* monoclinic zirconia, O-site F complexed with Zr-site La (F_O–La_Zr), charge +1, spin 1/2, on the O site with 3 Zr at a mean 2.09 Å, about C1 symmetry, nucleus: Zr with 7 O at 2.02 to 2.37 Å, 2.12 Å from the atom with the most spin: HSE06 (remark: a lower, rearranged state exists) C_Q(⁹¹Zr) -45.9 MHz, asymmetry of the EFG tensor 0.12, atomic spin population (Voronoi partitioning) -0.015 electrons, N_s↑ − N_s↓ in the atom's PAW sphere -0.002 electrons, d-orbital spin population in the atom's PAW sphere -0.011 electrons
* HZO (HfZrO4) (space group #7), Zr-site Y complexed with a vacant O site (Y_Zr–Va_O), polar orthorhombic phase, Hf and Zr in alternate (001) planes, charge +2, spin 1/2, on the O site with 1 Hf and 2 Zr at a mean 2.11 Å, about C1 symmetry, nucleus: Zr with 7 O at 2.02 to 2.27 Å, 3.07 Å from the atom with the most spin: DD-PBE0 on HSE06 geometries C_Q(⁹¹Zr) -21.7 MHz, atomic spin population (Voronoi partitioning) -0.007 electrons